Computed values

Y3Sc4N7 [No. 160] was studied in MACE-MPA-0+D3(BJ) (machine-learned potential), where its formation enthalpy equals -1.97 eV per atom.

Within PBEsol+D3(BJ), 21R-SiC (ε_biax = -0.8% in the (0001) plane) is found to have a calculated band gap of 1.70 eV. Experiment gives unstrained SiC (21R, R3m) a band gap of 2.86 eV (4.2 K, indirect, exciton gap (exciton binding energy not added)).

Within PET-OMat-S (machine-learned potential), MoTi3NbN5 [I4mm] is found to have a formation enthalpy of -1.28 eV per atom.

Within AM05, SnGeSi10 [No. 8] is found to have a conduction-band effective mass of 0.26 m_e.

Within SevenNet-0 (machine-learned potential), Ga2AlP3 [No. 9] (+2.25% uniaxial deformation along [001], cell otherwise fixed) is found to have a total energy per atom referenced to zero strain of 3.915 meV atom⁻¹ and a uniaxial normal stress (compression negative) of 2.674 GPa.

Within DFT (PBEsol), Sr2HfTiO6 [No. 124] is found to have a volumetric mass density of 6.536 g/cc, a mean NN distance of 2.103 Å, an a of 5.590 Å and a c lattice constant of 8.092 Å.

Within MACE-MPA-0 (machine-learned potential), CuFePt2F12 [No. 2] (ε_[100] = -1.5%, uniaxial) is found to have a cell volume per atom of 13.7 Å^3/atom.

PtBiTe [No. 198] (ε_biax = -0.5% in the (001) plane) was studied in DFT (PBE), where its density of states within about 0.4 eV of the Fermi energy equals 0.461 states/eV per atom, its total energy per atom referenced to zero strain equals 0.603 meV atom⁻¹ and its mean in-plane stress σ∥ (positive = tensile) equals -0.741 GPa.

LiO3Cl [No. 62] was studied in DFT (PBEsol), where its Hill-averaged shear modulus GH equals 10.24 GPa, its Hill-averaged Young's modulus equals 26.02 GPa, its Hill-averaged Poisson ratio equals 0.271, its speed of sound (longitudinal, polycrystalline) equals 3.596 km s⁻¹ and its isotropic aggregate VS equals 2.016 km s⁻¹.

Within DFT (PBEsol), In4P3As [No. 156] (remark: doubtful: the gap is so narrow that the bands may be inverted) is found to have a hole effective mass mh* harmonically averaged over directions of 0.081 m_e.

Within PET-OMat-S (machine-learned potential), Fe2Co2PdNi3 [No. 25] (+3% shear, axes [100] and [010]) is found to have a total energy per atom referenced to zero strain of 4.048 meV atom⁻¹ and a τ of 3.740 GPa.

Within DFT (PBE), WN2 [P-6m2] (+1% uniaxial strain along [1-100]) (remark: without LO-TO splitting) is found to have a highest phonon wavenumber at q = 0 (without LO–TO splitting) of 1053 cm⁻¹.

Pb6Se5Te [No. 156] was studied in SevenNet-0 (machine-learned potential), where its elastic stiffness coefficient c44 equals 6.72 GPa and its Hill-averaged Poisson ratio equals 0.422.

MnS [No. 166] (ε_[0001] = -0.8%, uniaxial) was studied in DFT (PBE), where its a equals 3.651 Å, its c lattice constant equals 8.750 Å, its volumetric mass density equals 4.291 g/cc, its mean NN distance equals 2.563 Å, its shortest Mn nearest-neighbour distance equals 2.563 Å and its maximum first-shell Mn–neighbour separation r_max equals 2.563 Å. Experiment gives unstrained MnS (Fm-3m) a density of 3990 kg/m³ (298 K).

Within DFT (PBE), SnGe4Te5 [No. 139] (remark: doubtful: the gap is so narrow that the bands may be inverted) is found to have a hole effective mass mh* harmonically averaged over directions of 0.032 m_e.

Within DFT (PBEsol), BaSrZrSnO6 [F-43m] (-1.5% uniaxial strain along [001]) is found to have a volumetric mass density of 6.351 g/cc, a mean NN distance of 2.213 Å, a shortest Zr nearest-neighbour distance of 2.040 Å, a maximum first-shell Zr–neighbour separation r_max of 2.075 Å and a strain averaged over the two transverse directions of 0.338 %.

Within PET-OMAD-S (machine-learned potential), HgPbSSe [No. 156] is found to have a formation enthalpy of -0.25 eV per atom.

Within DFT (PBEsol), BaSr2Ru3O9 [P4/mmm] (-0.8% biaxial strain in the (100) plane) is found to have a cell volume per atom of 12.2 Å^3/atom.

TiCo2Ni [P4/mmm] (-0.8% biaxial strain in the (100) plane) was studied in DFT (PBEsol), where its density of states within about 0.2 eV of the Fermi energy equals 0.971 states/eV per atom, its average electron speed at the Fermi level equals 2.354 10⁵ m/s, its spin polarization P close to the Fermi level equals -47.39 %, its largest local spin magnetic moment μ_spin equals 0.876 μ_B, its total energy per atom referenced to zero strain equals 1.479 meV atom⁻¹ and its mean in-plane stress σ∥ (positive = tensile) equals -2.221 GPa.

Within DFT (LDA), HfZrS4 [No. 164] (ε_[1-100] = -2.4%, uniaxial) is found to have a calculated direct gap Eg,dir of 1.276 eV.

Within DFT (PBEsol), A15 Nb3Al [Pm-3n] (-0.5% biaxial strain in the (110) plane) is found to have a density of states within about 0.2 eV of the Fermi energy of 1.390 states/eV per atom and a mean in-plane stress σ∥ (positive = tensile) of -0.270 GPa.

Within PBE+D3(BJ), Mo2V2S7Te [No. 156] (ε_biax = +1% in the (0001) plane) is found to have a cell volume per atom of 17.8 Å^3/atom.

Within SevenNet-0+D3(BJ) (machine-learned potential), ZrGeSi2O8 [No. 82] is found to have a cell volume per atom of 9.3 Å^3/atom.

wurtzite ZnS [P63mc] (-1.5% biaxial strain in the (0001) plane) was studied in Stillinger-Weber (force field), where its total energy per atom referenced to zero strain equals 3.491 meV atom⁻¹ and its mean in-plane stress σ∥ (positive = tensile) equals -2.075 GPa.